Calculated properties

[PBE+D3(BJ)] Sb2Te3 in Pnma: hole conductivity effective mass (directional harmonic mean) = 1.329 m₀ [observed: Sb2Te3 (R-3m): hole mass = 0.34 m_e (lower valence band, pocket principal axis m2)]
[PBE] GeSi2O6 in C2, monoclinic, (100)-plane biaxial strain: +1.5% (remark: doubtful): hole conductivity effective mass (directional harmonic mean) = 3.729 m₀
[rev-vdW-DF2] Pb3SnI8 in P3m1 (remark: doubtful): hole conductivity effective mass (directional harmonic mean) = 1.246 m₀
[rev-vdW-DF2] Ga4Se3S in P3m1, trigonal, (0001)-plane biaxial strain: -1.5%: hole conductivity effective mass (directional harmonic mean) = 0.286 m₀, strain energy = 4.250 meV/atom, mean biaxial stress (tension positive) = -1.813 GPa
[PBEsol] scandium indium nitride (Sc3In2N5) in R-3m, rhombohedral: hole conductivity effective mass (directional harmonic mean) = 0.401 m₀
[PBE] yttrium oxide (Y2O3) in R-3c, rhombohedral, (0001)-plane biaxial strain: -1.5% (remark: doubtful): hole conductivity effective mass (directional harmonic mean) = 1.945 m₀
[WC] SnSi2O6 in C2, at 3 GPa: hole conductivity effective mass (directional harmonic mean) = 2.696 m₀
[vdW-DF-C09] barium calcium titanium oxide (Ba2CaTi3O9) in P4/mmm, tetragonal: hole conductivity effective mass (directional harmonic mean) = 1.583 m₀